Computed values

PBEsol on HSE06 geometries predicts that a chromium-for-tin substitution (Cr_Sn) in rutile tin(IV) oxide (P4₂/mnm) (charge +2, spin 1, about C2v symmetry, nucleus: O with 1 Cr at 1.88 Å and 2 Sn at 2.13 to 2.16 Å, 1.88 Å from the atom with the most spin, mean of 4 alike) has a ¹⁷O Fermi contact term of 0.23 MHz, an anisotropic ¹⁷O hyperfine coupling constant b (A∥ = a + 2b) of -1.16 MHz and an atomic spin population (Voronoi partitioning) of 0.013 electrons. HSE06-D3(BJ)//r2SCAN+rVV10 predicts that the etch step (*NH)(*O)Si(OH)2 + H2O(g) → (*NH)Si(OH)3 + *OH (H2O breaking the Si-O back bond; once the site has reacted with 1 H2O) on amorphous Si₂N₂O surface with 1.7 NH₂/nm², 3.4 OH/nm² and 3.4 NH/nm² (reacting Si initially has nearest neighbors O at 1.62, 1.63 and 1.66 Å and N at 1.71 Å and loses its bond to the one at 1.66 Å, 1.18 nm² cell) (remark: not checked against measurements; its edge-sharing tetrahedra may be unusually reactive; one patch of a glass that a learned potential made; one site of one small amorphous model; the surface is metastable, as it has a lower form) has a product energy relative to the separated reactants of 0.26 eV. r2SCAN ΔSCF on r2SCAN+rVV10 geometries predicts that a Cl atom (bonded to Al, and to Hf of the surface) of intact adsorbed AlMe2Cl on amorphous HfO2 with 6.7 F per nm² (coverage 0.84 per nm²) (remark: not checked against measurements; one small patch, and a learned potential made the glass; the surface is metastable, as it has a lower form) has a core-level Cl 2p3/2 binding-energy shift relative to Cl bonded to Al in gaseous AlMe2Cl of -0.66 eV, an initial-state part of the Cl 2p3/2 shift (relative to Cl bonded to Al in gaseous AlMe2Cl) of 0.76 eV and a final-state (screening) part of the Cl 2p3/2 shift (relative to Cl bonded to Al in gaseous AlMe2Cl) of -1.42 eV. r²SCAN predicts that interstitial H at the coincidence interface of Al-terminated θ-CuAl2(001) with Ti(0001) (one solute per 1.08 nm² of interface, lattice-matched at 3:15 surface cells with a 15° twist, mismatch strain of 0.1% and -3.6% taken up by Ti) (remark: this method missed its lab check; an idealized interface, with no sites tried inside the Ti; the partner has distorted; the host has moments that may be an artifact; the interface was relaxed in a higher electronic state; the conductor would break within itself first; the fracture surfaces are metastable) has a Rice-Wang ΔW_sep per solute, solute retained on the cleaved Ti surface (< 0 embrittling) of -0.65 eV. r2SCAN+rVV10 gives a surface F atom (bonded to Zn, and to Al of the adsorbate; 0.1 Å above the adsorbate-free surface's top heavy atom) beside reacted AlCl3 (split into AlCl2 (on F and O) and Cl (on Zn)) on fluorinated wurtzite ZnO(101̄0) with 11.9 F per nm² (surface coverage 0.75 nm⁻²) (remark: the surface is metastable, as it has a lower form; other products may be lower) a r(F-Zn) of 2.03 Å and a F–Al bond length to the adsorbate of 1.75 Å. rev-vdW-DF2 predicts that CCHCHCHCCHCHC on the (111) surface of platinum has a net atoms-in-molecules (AIM) charge of the adsorbate of -0.32 e, a ΔΦ (after minus before adsorption) at one adsorbate per 1.29 nm² of -1.19 eV and an upper end of the adsorbate's harmonic vibrational spectrum of 3096 cm⁻¹. r2SCAN ΔSCF predicts that an In atom (with a share of the trapped electrons; neighbours O at 2.10, 2.13, 2.22 and 2.27 Å; nearest metal Zn at 2.84 Å; 2.43 Å from the defect) at an O vacancy holding one H (charge -1; as H on metal; the missing O was bonded to 1 In and 2 Zn; nearest metals Zn at 1.9 Å, Zn at 2.0 Å, In at 2.4 Å, In at 2.7 Å and Zn at 2.8 Å) in amorphous In-Ga-Zn oxide (In:Ga:Zn = 5:1:6) (remark: not checked against measurements; a learned potential made the glass; metals trap two of the electrons, and in HSE06 such forms are almost never as stable as charge +1; without the cell's charged background, about 0.2 eV higher per unit of positive charge) has an In 3d XPS binding energy shift vs. the mean over In atoms in the defect-free film of -0.08 eV. rev-vdW-DF2 predicts that the band of the O-H stretch of weakly hydrogen-bonded OH bonded to Si (the higher in wavenumber of 2 such; 2 modes per cell) at the reacting site before the step O-HfCl3* + O → O-HfOCl2* + Cl (earlier: HfCl4 binds at O-H and loses Cl as HCl) on α-cristobalite SiO₂(101) surface with 4.9 single silanol groups per nm² (1.6 nm² supercell) (remark: such values missed their lab check in r2SCAN+rVV10) has an intensity-weighted band center in the harmonic approximation of 3644 cm⁻¹.